{"formula": "CrZnLa3S7", "sg": "P63", "xc": "Boltzmann equation in r2SCAN", "remark": "without scattering by spins", "lattice thermal conductivity anisotropy κ_max/κ_min at 300 K (r2SCAN)": 2.18, "κ_lat along the lowest-conductivity axis (T = 300 K, r²SCAN) [W m-1 K-1]": 1.47, "isotropic average of the lattice thermal conductivity tensor at 300 K (Boltzmann transport, r2SCAN meta-GGA) [W m-1 K-1]": 2.04}
{"formula": "Ag2CdZn3In2S8", "sg": "P1", "case": "(001) surface", "xc": "r2SCAN", "surface energy per unit area [J m⁻²]": 0.43}
{"formula": "BaSe3", "sg": "P-421m", "xc": "vdW-DF-cx", "crystallographic density Dx [g/cm3]": 5.72, "E_hull (compound itself excluded from the hull) [meV per atom]": -48, "observed": "density = 5.52 g/cm³ (BaS3 type, X-ray powder diffraction)"}
{"formula": "Sc6SbO12", "sg": "R-3", "xc": "Meep, on r2SCAN", "wire-grid polarizer extinction ratio at 248 nm [dB]": 1.8, "pass-axis transmittance of the wire grid at 248 nm [%]": 94}
{"formula": "Mg3Ga2Se6", "sg": "R3", "xc": "HSE06", "theoretical energy gap [eV]": 2.35}
{"formula": "Pb2B2O5", "sg": "P1", "xc": "r2SCAN+rVV10", "static dielectric constant": 14.1}
{"formula": "Ge3TeSe2", "sg": "C2/m", "xc": "r2SCAN+rVV10", "shear modulus of elasticity [GPa]": 19, "modulus of elasticity [GPa]": 47}
{"formula": "Cu6YO8Cl", "sg": "Fm-3m", "xc": "r2SCAN", "shear modulus of elasticity [GPa]": 55, "modulus of elasticity [GPa]": 147}
{"formula": "CdNi2Er2", "sg": "P4/mbm", "xc": "r2SCAN", "relative spread of the superconducting gap Δk across the Fermi surface in r2SCAN [%]": 38, "clean-limit coherence length (r2SCAN) [nm]": 352, "r2SCAN London penetration depth λL in the clean limit [nm]": 64, "twice the first moment of the Eliashberg function α²F(ω) in r2SCAN [meV²]": 88, "r2SCAN logarithmically averaged phonon energy ħω_log [meV]": 11.4}
{"formula": "cubic perovskite CrSrO3", "case": "j: 0.2, double counting: following, bands: r2scan, kelvin: 600", "xc": "r2SCAN+DMFT at 600 K with J = 0.2 eV", "remark": "with mostly assumed scattering", "electronic thermal conductivity κe in the paramagnetic state at 600 K from DMFT [W m-1 K-1]": 15.5}
{"formula": "NbAg2CsSe4", "sg": "Ama2", "xc": "r2SCAN+rVV10", "total magnetic moment per atom [Bohr magnetons per atom]": 0.00}
{"formula": "Ga2GeTe", "sg": "P-4m2", "xc": "r2SCAN+rVV10", "bulk elastic modulus [GPa]": 56}